First-principles data

When MgLa2TiO6 in C2/m is calculated with MACE-MPA-0 (machine-learned potential), the formation energy from the elements is -3.42 eV/atom.